Ba2LaTaO6 (R-3), +0.8% uniaxial strain along [1-100]
functional: ωB97X
remark: doubtful: the cells may differ in a second way, such as a distortion that only some of them made, so their differences needn't come from the stated change
computed lowest direct bandgap: 10.31 eV

Pd5InSb (P4/mmm)
functional: DFT-PBEsol
enthalpy of formation: -0.48 eV atom⁻¹

Re$_3$S$_3$SeTe$_2$ (Cm)
functional: DFT-PBEsol
remark: doubtful: it includes the strain energy of another functional's geometry
enthalpy of formation: -0.16 eV atom⁻¹

NaLiTeO4 (I-4)
functional: DFT-PBEsol
static ε$_r$: 5.0

rubidium silver sulfide RbAgS (P6$_3$/mmc)
functional: vdW-DF3-opt2
minimum optical phonon frequency ω$_{min}$ at the Γ point (imaginary modes negative): 52.16 cm-1

Gd3NiAg2 (P4/mmm)
functional: DFT-PBEsol
computed band gap: 0.00 eV

ordered Mg$_{0.6}$Zn$_{0.2}$Cd$_{0.2}$ (Imm2), 1 GPa
functional: DFT (r2SCAN)
minimum optical phonon frequency ω$_{min}$ at the Γ point (imaginary modes negative): 38.92 cm-1

Sr$_4$Sb$_2$O (I4mm), +2.4% biaxial strain in (001), no Poisson relaxation
functional: hybrid DFT (HSE06)
computed band gap: 1.62 eV

Mg$_3$ZnSi$_4$O$_{12}$ (C2)
functional: DFT (r2SCAN)
remark: doubtful
hole effective mass (harmonic mean over directions): 3.477 m₀

zinc tin oxide Zn$_2$SnO$_4$ (I$\bar{4}$2m)
functional: hybrid DFT (HSE06)
computed lowest direct bandgap: 2.728 eV

Ba$_3$BN$_3$ (P4/mmm)
functional: r2SCAN0
computed band gap: 2.19 eV

tungsten vanadium carbide W$_3$VC$_4$ (Cmm2)
functional: PET-MAD-S 1.6 (machine-learned potential)
minimum optical phonon frequency ω$_{min}$ at the Γ point (imaginary modes negative): 179.6 cm-1

BaZrS3 (C2/m)
functional: M11-L
effective mass of electrons: 0.40 m₀

intermetallic NbPt (Amm2)
functional: DFT (r2SCAN)
maximum first-shell Nb–neighbour separation r$_{max}$: 3.062 Å

cesium magnesium gold selenide CsMgAuSe$_2$ (P2/c)
functional: DD-RSH-CAM
computed lowest direct bandgap: 3.999 eV

CsBiSTe (R3m)
functional: PET-OMat-S+D3(BJ) (machine-learned potential)
isotropic shear modulus μ (Hill approximation): 16.73 GPa
Young's modulus E in the Hill approximation: 42.79 GPa
elastic stiffness constant C$_{11}$: 55.39 GPa
elastic stiffness constant C$_{12}$: 17.09 GPa
elastic stiffness constant C$_{13}$: 22.27 GPa
elastic stiffness constant C$_{33}$: 56.67 GPa

cadmium aluminum oxide CdAl$_4$O$_7$ (C2/c)
functional: hybrid DFT (HSE06)
enthalpy of formation: -2.80 eV atom⁻¹

magnesium lead tin sulfide MgPb$_3$Sn$_2$S$_6$ (P3m1)
functional: hybrid DFT (HSE06)
enthalpy of formation: -0.63 eV atom⁻¹

magnesium mercury zinc telluride MgHgZn$_2$Te$_4$ (Cm)
functional: hybrid DFT (HSE06)
enthalpy of formation: -0.62 eV atom⁻¹

intermetallic Pd$_7$Al (Fm$\bar{3}$m)
functional: PET-OMat-S (machine-learned potential)
polycrystalline longitudinal sound velocity: 4.523 km/s
polycrystalline transverse sound velocity: 1.981 km/s
Debye temperature derived from elastic moduli: 269.6 K

intermetallic FeGaPb (F$\bar{4}$3m)
functional: vdW-DF-cx
remark: not the ground state
bulk modulus B$_0$: 68 GPa

rhenium niobium boride ReNbB$_2$ (Amm2)
functional: PET-OMat-S (machine-learned potential)
isotropic shear modulus μ (Hill approximation): 146.1 GPa
Young's modulus E in the Hill approximation: 372.9 GPa
Poisson's ratio (Hill): 0.276
polycrystalline longitudinal sound velocity: 6.392 km/s
polycrystalline transverse sound velocity: 3.554 km/s
Debye temperature derived from elastic moduli: 533.2 K

Zr2AuB2 (Cmmm), on the lattice of Ti2AuB2
functional: DFT-PBEsol
total EPC strength λ: 0.351
mean free path l$_e$ of conduction electrons at 300 K: 11.48 nm

intermetallic LaCu (R$\bar{3}$m)
functional: vdW-DF2
enthalpy of formation: -0.18 eV atom⁻¹

W$_2$VSe$_4$Te$_2$ (P3m1)
functional: r2SCAN+rVV10
mean atomic volume: 22.8 Å³/atom

Zr$_2$CB (P4mm)
functional: DFT-PBEsol
computed band gap: 0.00 eV

intermetallic Ti$_2$CuIn (P4/mmm)
functional: hybrid DFT (HSE06)
mean atomic volume: 16.8 Å³/atom

rubidium mercury gallium fluoride RbHgGaF$_6$ (P312)
functional: DFT (r2SCAN)
enthalpy of formation: -2.53 eV atom⁻¹

ordered WTe$_{1.25}$Se$_{0.75}$ (Cm)
functional: r2SCAN+rVV10
remark: doubtful
effective mass of electrons: 0.47 m₀

intermetallic TiNi$_5$ (Cmmm), -3% axial strain in the [001] direction
functional: DFT (r2SCAN)
maximum first-shell Ni–neighbour separation r$_{max}$: 2.551 Å
⟨ε$_⊥$⟩: 1.211 %

GaAl2BN4 (Pm)
functional: DFT-PBEsol
mean atomic volume: 9.4 Å³/atom

intermetallic Ni$_4$MgIn$_5$Sn$_2$ (P$\bar{4}$2m)
functional: SOGGA
mean atomic volume: 18.9 Å³/atom